CoPd in P3m1, trigonal
functional: DFT-PBEsol
orbital moment of the most magnetic element: 0.096 μB